Simulation summary

[ωB97M-V//r²SCAN+rVV10] a-SiO2 with a surface OH coverage of 4.1 per nm², reaction O-H* + Ru(tmm)(CO)3 → O-Ru(CO)3(tmm·H)* (Ru(tmm)(CO)3 = tricarbonyl(trimethylenemethane)ruthenium) at a full inhibitor layer of tris(dimethylamino)(methyl)silane (bound by SiMe(NMe2)3 + H* → SiC5H15N2* + C2H7N; 1.4 per nm²), 1.45 nm² surface unit cell (remark: not checked against measurements; from a constrained structure, not a true saddle; one patch of a glass that a learned potential made; the slab has a lower form): saddle-point energy relative to the isolated reactants = 0.95 eV, activation energy Ea referenced to the adsorbed state = 1.64 eV, increase in TS energy caused by the inhibitor, relative to the uninhibited surface, each at its best site = 0.81 eV